Computed values

MoIrAl in Imma, #74 by PET-OMat-S (machine-learned potential) -> lowest optical phonon frequency at Γ (imaginary shown as negative) 69.57 1/cm
Mn2ZrGe2 in I4/mmm, #139 by PET-OMat-S (machine-learned potential) -> lowest optical phonon frequency at Γ (imaginary shown as negative) 120.6 1/cm
Ni3GeSe4 in I-42m, #121 by MACE-MPA-0 (machine-learned potential) -> lowest optical phonon frequency at Γ (imaginary shown as negative) 51.48 1/cm
Fr2VOF5 in I4mm, #107 by PET-MAD-S 1.6 (machine-learned potential) -> lowest optical phonon frequency at Γ (imaginary shown as negative) 49.93 1/cm
SrPb4Se5 in Immm by PET-OMAD-S (machine-learned potential) -> lowest optical phonon frequency at Γ (imaginary shown as negative) 31.85 1/cm
SiSbTe3 in R-3, #148 by optPBE-vdW -> lowest optical phonon frequency at Γ (imaginary shown as negative) 36.19 1/cm
Ta3Nb4Rh in P4/mmm, #123 by DFT-PBEsol -> lowest optical phonon frequency at Γ (imaginary shown as negative) 51.33 1/cm
RuCoCuAl in F-43m by MACE-MPA-0 (machine-learned potential) -> lowest optical phonon frequency at Γ (imaginary shown as negative) 153.4 1/cm
RbK2P in Fm-3m, #225 by DFT-PBEsol -> lowest optical phonon frequency at Γ (imaginary shown as negative) 70.98 1/cm
Pd2Ni2AgIn5 in P3m1 by MACE-MPA-0 (machine-learned potential) -> lowest optical phonon frequency at Γ (imaginary shown as negative) 48.09 1/cm
BaGaAl in P4/nmm, #129 by DFT-PBEsol -> lowest optical phonon frequency at Γ (imaginary shown as negative) 69.76 1/cm
Ga6Te4SeS in Cm by MACE-MPA-0+D3(BJ) (machine-learned potential) -> lowest optical phonon frequency at Γ (imaginary shown as negative) 36.41 1/cm
Mg2Ta2O7 in P-1, #2 by MACE-MPA-0 (machine-learned potential) -> lowest optical phonon frequency at Γ (imaginary shown as negative) 108.7 1/cm
SrCaNi3 in P3m1, #156 by DFT-PBEsol -> lowest optical phonon frequency at Γ (imaginary shown as negative) 59.40 1/cm
Ga4Al2AsSb5 in C2, #5 by DFT-PBEsol -> lowest optical phonon frequency at Γ (imaginary shown as negative) 52.45 1/cm
BaSrBiF2 in I4mm by DFT-PBEsol -> lowest optical phonon frequency at Γ (imaginary shown as negative) 65.73 1/cm
MgMoF6 in C2/m, #12 by vdW-DF-C09 -> lowest optical phonon frequency at Γ (imaginary shown as negative) 79.00 1/cm
Ag2RhBr6 in P-31m, #162 by rVV10 -> lowest optical phonon frequency at Γ (imaginary shown as negative) 25.96 1/cm
YAsO in Imm2, #44 by SevenNet-l3i5 (machine-learned potential) -> lowest optical phonon frequency at Γ (imaginary shown as negative) 60.98 1/cm
HfZr5In4 in P4/mmm by PET-OMat-S (machine-learned potential) -> lowest optical phonon frequency at Γ (imaginary shown as negative) 41.23 1/cm
CoPt2Ni in I4/mmm, #139 by EAM (force field) -> lowest optical phonon frequency at Γ (imaginary shown as negative) 94.83 1/cm
Mg4Rh2Ag3 in P-3m1, #164 by PET-MAD-S 1.6 (machine-learned potential) -> lowest optical phonon frequency at Γ (imaginary shown as negative) 75.05 1/cm
IrBiSb in P21/c, #14 by PET-OMat-S (machine-learned potential) -> lowest optical phonon frequency at Γ (imaginary shown as negative) 53.94 1/cm
Ta2PtAl3 in P63/mmc, #194 by EAM (force field) (remark: doubtful: it relaxed to a cell whose proportions differ from the given one's by over 8%) -> lowest optical phonon frequency at Γ (imaginary shown as negative) -55.38 1/cm
Ba3Cu2O6 in I4/mmm, #139 by DFT-PBEsol -> lowest optical phonon frequency at Γ (imaginary shown as negative) 65.91 1/cm
Fe5Pt2Pd2Ni in P4mm, #99 by EAM (force field) -> lowest optical phonon frequency at Γ (imaginary shown as negative) 50.11 1/cm
NiCo2Ge2 in P-6m2, #187 by DFT-PBEsol (remark: not the ground state) -> lowest optical phonon frequency at Γ (imaginary shown as negative) 74.89 1/cm
Mg5In6Al in Immm by PET-OMAD-S (machine-learned potential) -> lowest optical phonon frequency at Γ (imaginary shown as negative) 51.80 1/cm
Ti2IrSi2 in P4/mbm, #127 by SevenNet-0 (machine-learned potential) -> lowest optical phonon frequency at Γ (imaginary shown as negative) 43.30 1/cm
CoPbO6At in P312, #149 by PET-MAD-S 1.6 (machine-learned potential) -> lowest optical phonon frequency at Γ (imaginary shown as negative) 88.96 1/cm
Ti3AuAl2 in P4/mmm, #123 by DFT-PBEsol -> lowest optical phonon frequency at Γ (imaginary shown as negative) 90.79 1/cm
MoGaO3 in C2/c, #15 by PET-OMat-S (machine-learned potential) (remark: not the ground state) -> lowest optical phonon frequency at Γ (imaginary shown as negative) 87.43 1/cm